Calculated properties

## SrC2N2Se2 (C2/c)
r²SCAN results
average Se-site bond length (first coordination sphere): 1.777 Å

## SnPSe₃ (P2₁/c, #14)
PBE results
average Se-site bond length (first coordination sphere): 2.218 Å